Computed values

amorphous In-Ga-Zn-O (In:Ga:Zn = 5:1:6), H atom (of a hydroxyl; nearest O at 0.976 and 1.74 Å; its O has Zn at 1.94 Å (which has 4 O), Zn at 1.95 Å (3 O)) at interstitial H (charge -1; as a hydroxyl; nearest metals Zn at 2.5 Å, Zn at 2.6 Å, Ga at 2.6 Å, Zn at 2.7 Å and Zn at 3.0 Å)
functional: HSE06 on r²SCAN geometries
remark: such values missed their lab check, which had only other elements; a learned potential made the glass; it may ionize in a larger cell; metals trap two of the electrons, and in HSE06 such forms are almost never as stable as charge +1; includes a lasting rearrangement of the glass
C_Q(²H): 0.252 MHz
quadrupole asymmetry parameter η: 0.03

the reaction Ru(CH2CHCH2)2(cod)* → Ru(CH2CHCH2)(CH2CCH2)(cod)* + H* on Ru(0001) precovered with 7.5 CO per nm², 1.59 nm² cell, cod: 1,5-cyclooctadiene
functional: rev-vdW-DF2
remark: this method missed its lab check on clean surfaces' barriers; the clean surface's value is doubtful; it binds differently on the clean surface
transition-state energy relative to that on the clean surface, both referenced to the gas phase: -0.11 eV